{"compound": "amorphous Hf76Al19Nb5 oxide", "method": "r²SCAN with HSE06's shift", "remark": "a learned potential made the glass", "calculated Tauc gap [eV]": 4.814, "refractive index at 633 nm": 2.060}
{"compound": "amorphous Si88Mg12 oxynitride with 87% N", "method": "r²SCAN with HSE06's shift", "remark": "a learned potential made the glass", "calculated Tauc gap [eV]": 4.568, "refractive index at 633 nm": 1.977}